Within r2SCAN meta-GGA, a sheet of ordered Sn0.5Ge0.5O (+1.2% uniaxial strain along the shortest lattice vector) is found to have an IP of 5.7 eV.

Within GGA-PBEsol, a sheet of Sn3V2O8 (strained +1.2% along both in-plane axes) is found to have an IP of 5.7 eV.